First-principles data

DFT-r2SCAN gives Hf₃Sr₃HO₈ (P1, triclinic) (short dopant–dopant distance) a closest separation of the H atom pair of 3.546 Å.